First-principles data

1. Ba3ZnAl4 in Pmmn: r2SCAN meta-GGA crystal density 3.86 g/cm³, energy above the convex hull of competing phases 18 meV per atom, E$_{coh}$ 3.02 eV atom⁻¹, density of states at the Fermi level 0.43 per eV per atom
2. Cu2MgSiTeSe3 in Cm: strained cells' levels (r2SCAN, without spin-orbit coupling) deformation potential constant for holes 1.3 eV
3. HfTaN2 in P4/mmm: r2SCAN meta-GGA average volume per atom 11.1 Å3/atom
4. Sr2SiS4 in P21, temperature: 600, bands: hse06, carriers: holes, doping: 19: r2SCAN's bands fitted to HSE06's (with spin-orbit coupling) E$_{CBM}$ − E$_{VBM}$ of the bands used (HSE06+SOC) 3.98 eV
5. CaMgZn$_4$ in F$\bar{4}$3m, #216: r2SCAN meta-GGA magnetic moment 0.00 Bohr magnetons per atom
6. Ga$_3$VO$_7$ in R3m, #160: r2SCAN meta-GGA κ$_{lat}$ along the a axis at 300 K from the phonon Boltzmann equation in r2SCAN 4.24 W/m-K, lattice thermal conductivity along the b axis at 300 K (BTE, r2SCAN) 4.24 W/m-K, lattice thermal conductivity along the c axis at 300 K (BTE, r2SCAN) 3.92 W/m-K, thermal-conductivity-weighted median phonon mean free path at 300 K from r2SCAN BTE calculations 22.1 nm, κ$_L$ (avg., isotopically pure, 300 K, r2SCAN-BTE) 4.15 W/m-K, four-phonon contribution to the total scattering rate of heat-carrying phonons at 300 K (BTE, r2SCAN) 30.0 %
7. HgGa4As4S in I-4, (101) surface: r2SCAN+rVV10 E$_{surf}$ 0.71 J/m^2
8. chalcopyrite BeGeP$_2$: r2SCAN meta-GGA crystal density 3.41 g/cm³, energy above the convex hull of competing phases -41 meV per atom, E$_{coh}$ 3.95 eV atom⁻¹
9. ZnCr3(SO4)6 in R3: r2SCAN+U crystal density 3.12 g/cm³, energy above the convex hull of competing phases 18 meV per atom, density of states at the Fermi level 0.20 per eV per atom
10. brownmillerite Ba$_2$In$_2$O$_5$: r2SCAN meta-GGA In s-projected share of the CB edge states 34.5 %
11. chalcopyrite MgGeP$_2$: r2SCAN meta-GGA average volume per atom 22.1 Å3/atom
12. AlAsO3 in R-3: PBE0 static relative permittivity 5.6